Q: What does B1WC give for ZnPb2SnSeTe3 (Pm, #6) (remark: doubtful: it includes the strain energy of another functional's geometry)?
A: The energy of mixing from Pb3ZnSeTe3 and Sn3ZnSeTe3 in the Amm2 structure is 1.181 meV/atom.